First-principles data

When interstitial F atom in the vicinity of the a-HfO$_{2}$/a-InGa$_{3}$Zn$_{2}$O$_{8}$ interface (at a depth of 0.1 Å in amorphous HfO$_{2}$ from interface 1, first shell of 1 Hf + 1 Zn for defect charge +1 and 2 Hf + 1 Zn for -1) is calculated with TASK (remark: one site in one model; one charge is only metastable; the glass itself may hold the carrier; the same calculation in HSE06 missed its lab check), the +1/0 CTL referenced to the VBM of amorphous InGa$_{3}$Zn$_{2}$O$_{8}$ is -0.22 eV and the 0/-1 CTL referenced to the VBM of amorphous InGa$_{3}$Zn$_{2}$O$_{8}$ is 0.39 eV.
When V_Ga–2H near the a-Al$_{2}$O$_{3}$/a-InGa$_{3}$Zn$_{2}$O$_{8}$ interface (2.2 angstroms inside the InGa$_{3}$Zn$_{2}$O$_{8}$ (amorphous) from interface 1) is calculated with TASK (remark: one site in one model; a metastable level in HSE06; includes a wider rearrangement of the stack; the same calculation in HSE06 missed its lab check), the +1/0 CTL referenced to the VBM of amorphous InGa$_{3}$Zn$_{2}$O$_{8}$ is 1.23 eV.